Computed values

According to r2SCAN+rVV10, the Cu (001)/TiSi (210) interface (remark: this method failed its lab check) has a work of separation of 3.19 J/m², a work of adhesion (at most twice the metal's surface energy) of 3.19 J/m² and a contact angle of 55 degrees.

According to HSE06 + spin-orbit coupling, the junction between In0.625Al0.1875Ga0.1875Sb and InSb grown on InSb(001) has an electron barrier from the first layer into the second of -0.117 eV, a hole barrier from the first layer into the second of -0.008 eV, a calculated first layer's gap of 0.202 eV and a calculated second layer's gap of 0.077 eV.

According to r2SCAN+rVV10 with HSE06 band edges, a P2_13 PdGa (111) contact on P6_3/mmc BN (0001) (remark: this method failed a lab check: a barrier's change between two metals on one substrate) has an electron barrier of 2.58 eV and a hole barrier of 2.94 eV.

At the r2SCAN+rVV10 level, an Y (0001) contact to WS2 monolayer shows a unrelaxed work of separation of 1.586 J/m², a spacing of 2.358 Å, a work function of the contact of 3.340 eV and a change of vacuum level on adding the sheet of 1.027 eV.

At the DFT-r2SCAN level, a largely disordered Lu gate on a-HfO2, interfacial oxygen 4.5 nm⁻² (remark: a learned potential made the glass) shows a work function of the parted electrode of 3.157 eV.

At the r2SCAN with HSE06's opening level, amorphous SiO2/largely crystalline HfO2 with an oxide layer of 50% Ga and 50% Sn (remark: a learned potential made the glass) shows a calculated slab gap of 3.916 eV.

According to r2SCAN+rVV10, a bilayer with WSTe on top of PdS2 has a binding energy of 17.05 meV/Å², a spacing of 3.494 Å and an interface dipole of -0.08 eV.

According to r2SCAN with HSE06 band edges, a crystalline Nb3Ta gate on a-HfSiO4, interfacial oxygen 7 nm⁻² (remark: a learned potential made the glass; doubtful) has a hole barrier of 4.287 eV.

According to r2SCAN+rVV10 with HSE06 band edges, a Fd-3m Pd13Te3 (111) contact on Pnma GeSe (100) (remark: this method failed a lab check: a barrier's change between two metals on one substrate) has an electron barrier of 0.82 eV and a hole barrier of 0.52 eV.

At the DFT-r2SCAN level, a-Ta0.8Zn0.2O2.2 on top of GaN (remark: a learned potential made the glass) shows an insulator density of 6.853 g/cm³ and an insulator's optical permittivity of 3.922.

At the r2SCAN+rVV10 with HSE06 band edges level, a bilayer with ZrNCl on top of phosphorene shows an electron barrier from the lower sheet into the upper of -0.699 eV.

According to r2SCAN+rVV10, P6/mmm YCu5(0001) on R-3c GaF3(0001) (remark: this method failed a lab check: work of separation) has a work of separation of 2.27 J/m².

According to r2SCAN+rVV10, the Ag (001)/Ta-terminated Ta2B (001) interface has a work of separation of 3.36 J/m², a work of adhesion (at most twice the metal's surface energy) of 2.59 J/m², a contact angle of 0 degrees and a spacing of 2.41 Å.

According to r2SCAN+rVV10, an I4/mmm Ba2SnO4 (001)/F-43m ZnTe (110) stack has a work of separation of 0.49 J/m², a shortest distance across of 1.86 Å and an interface dipole of -2.92 eV.

According to r2SCAN+rVV10, an I-4 Ni3P (100)/P4_2/mnm MnO2 (100) stack (remark: this method failed a lab check: work of separation) has a work of separation of 2.41 J/m².

At the r2SCAN+rVV10 level, a P6_322 SrTa4O11 (10-12)/Pnma LaYO3 (001) stack shows a work of separation of 2.13 J/m², a shortest distance across of 1.85 Å and an interface dipole of 1.35 eV.

At the r2SCAN with HSE06 band edges level, Ta2Si on a Si (111) substrate, with interfacial Mg (remark: this method failed its lab check) shows an electron barrier of 0.51 eV and a hole barrier of 0.61 eV.

According to DFT-r2SCAN, PdIn on a c-BN (001) substrate has an interface energy of 5.12 J/m².

At the dielectric-dependent PBE0 level, a-Hf0.7Ta0.3O2.15 on top of Ge (remark: a learned potential made the glass; this method failed its lab check) shows a calculated insulator gap of 5.757 eV.

At the r2SCAN+rVV10 level, a P6_222 NbGe2 (10-10)/Cmcm Sr2Ta2O7 (010) stack shows a shortest distance across of 2.24 Å and an interface dipole of 0.63 eV.

According to r2SCAN+rVV10, the Ni (111)/LaGaO3 (100) interface has a spacing of 1.26 Å.

At the r2SCAN+rVV10 level, the Be (0001)/AlN (11−20) interface (remark: this method failed its lab check) shows a work of separation of 1.87 J/m², a work of adhesion (at most twice the metal's surface energy) of 1.87 J/m² and a contact angle of 94 degrees.

At the r2SCAN with HSE06 band edges level, a crystalline Hf3Cd gate on a-Al2O3, interfacial oxygen 4.5 nm⁻² (remark: a learned potential made the glass; doubtful) shows a hole barrier of 4.644 eV.

At the HSE06 + spin-orbit coupling level, the junction between AlGaN (81.25% Al) and InGaN (6.25% In) grown on GaN(0001) shows an electron barrier from the first layer into the second of -1.199 eV, a calculated first layer's gap of 4.669 eV and a calculated second layer's gap of 2.962 eV.

According to dielectric-dependent PBE0, a-P0.8Ta0.2O2.5 on top of GaN (remark: a learned potential made the glass) has a calculated insulator gap of 7.364 eV.

At the r2SCAN+rVV10 level, an Im-3m Nb (110)/Fm-3m CoSi2 (111) stack shows a work of separation of 4.13 J/m², a shortest distance across of 2.46 Å and a contact potential of -0.53 eV.

According to DFT-r2SCAN, a substitutional Sn impurity (Ge or Si site) at the Si0.5Ge0.5-on-Si(111) interface (1.95×10¹⁴ per cm²) (remark: the alloy is an ordered stand-in) has an energy relative to the main interface site (in place of Ge, in the interior of Si0.5Ge0.5) of 0.04 eV.

According to r2SCAN+rVV10, an I4/mmm Ca2ZnN2 (001)/Fd-3m MgAl2O4 (100) stack has a shortest distance across of 1.80 Å.

According to r2SCAN+rVV10 with HSE06 band edges, R-3m RbDyO2(10-11) on P-4m2 Si3Ge(210) [diamond structure (310)] (remark: 4f levels left out) has a valence offset (film less substrate) of -2.94 eV and a conduction offset (film less substrate) of 1.27 eV.

According to DFT-r2SCAN, TiB2 on an α-Ga2O3 (0001) substrate has an interface energy of -1.69 J/m².

At the DFT-r2SCAN level, a largely disordered MoPb gate on a-HfO2, interfacial oxygen 4.5 nm⁻² (remark: a learned potential made the glass) shows a work function of the parted electrode of 4.544 eV.

According to HSE06 with r2SCAN's spin-orbit shift, a bilayer with WSSe on top of GaTe has a calculated lower sheet's gap of 2.105 eV and a calculated upper sheet's gap of 1.904 eV.